Calculated properties

Q: What does r2SCAN+rVV10 give for AgRhS2 in P3m1?
A: The theoretical band-gap energy is 0.80 eV.

Q: What does r2SCAN+D4 give for La4Bi2Te3 in P-3m1?
A: The theoretical band-gap energy is 0.65 eV.

Task: estimate the PBEsol result for NaNiV3O9 in Ama2.
Answer: theoretical band-gap energy 0.92 eV

Q: What does HSEsol give for Al31Bi2Sb15As16 in P1?
A: The theoretical band-gap energy is 0.81 eV.

Q: What does HSEsol give for Pb7PtAl16Se16S16 in C2?
A: The theoretical band-gap energy is 2.57 eV.

Q: What does r2SCAN+rVV10 give for Ga2VO4(AsO4) in P3_221?
A: The theoretical band-gap energy is 4.03 eV.

Task: estimate the HSE06 result for InRe3N6 in P3_1.
Answer: theoretical band-gap energy 1.03 eV

Q: What does HSE06 give for Rb3Mg4Au3Sb2O12 in C2/m?
A: The theoretical band-gap energy is 2.01 eV.